1. AlN:Mg,Ti (16.7 and 16.7 cat%, respectively), layered hexagonal structure with the layers fixed flat, lattice-matched in plane to wurtzite (0001), biaxially strained by +1%, one SQS supercell (Al32Mg8Ti8N48): r²SCAN+rVV10 effective coordination number of Al 3.8, mean bond length of Al 1.869 Å, effective coordination number of Mg 4.3, mean bond length of Mg 2.005 Å, effective coordination number of Ti 4.2, mean bond length of Ti 1.921 Å